Q: What does r2SCAN give for SrCd₄Ge₃ in P4/mmm?
A: The net spin moment is 0.0 Bohr magnetons per atom.

Q: What does r2SCAN give for NaInSnTe4 in I-4?
A: The net spin moment is 0.0 Bohr magnetons per atom.

Q: What does HSE06 give for SrAuH in P4/nmm?
A: The net spin moment is 0.0 Bohr magnetons per atom.

Q: What does r²SCAN+U give for Li₃WO₄ in P-1?
A: The net spin moment is 0.0 Bohr magnetons per atom.